Computed values

At the PBE barriers and bonds in kinetic Monte Carlo level, Au on Pd(100), at 273 K and 0.001 ML/s shows a log10 of the islands per cm² of 12.64 and a seed left bare at 1 ML of 2.73 %.